Simulation summary

- Ru₃AgNi₂Pt₂ (Amm2, No. 38): DFT (PBEsol) (remark: doubtful: it relaxed to a cell whose proportions differ from the given one's by over 8%) cell volume per atom 13.5 Å3/atom
- HfCu₂MgTe₄ (I4̄2m, No. 121): DFT (PBEsol) hole conductivity effective mass (directional harmonic mean) 0.851 mₑ, polycrystalline shear modulus in the Voigt-Reuss-Hill approximation 11.10 GPa, Young's modulus (Voigt–Reuss–Hill average) 31.08 GPa, stiffness matrix element C11 61.84 GPa, stiffness matrix element C12 46.51 GPa
- Ni₇CuAg₂Ca₂ (Pm, No. 6): HSE06 hybrid DFT cell volume per atom 14.2 Å3/atom
- NbZr (Pmm2, No. 25): DFT (PBEsol) cell volume per atom 19.6 Å3/atom
- AlRh₃Gd₂ (R3̄m, No. 166): r2SCAN meta-GGA transverse acoustic velocity v_T in polycrystalline form 2.201 km/s, Debye temperature from elastic constants 281.0 K
- β-tellurium trioxide, ε_[0001] = -2.4%, uniaxial: PET-OMAD-S (machine-learned potential) total energy per atom referenced to zero strain 3.010 meV atom⁻¹, stress along the uniaxial loading direction (positive for tension) -3.069 GPa
- Ta3Co4Ge2Si2 (Immm): r2SCAN meta-GGA bulk modulus B 230 GPa
- Fr₂AsOF₅ (I4mm, No. 107): PET-MAD-S 1.6 (machine-learned potential) bulk modulus B 23 GPa